Formula, Space group, Method, Remark, Maximum atom-resolved spin moment [Bohr magnetons]
cubic Cd1 F6 Ni1 Rb2, Fm3̄m, LMBJ, not the ground state, 1.883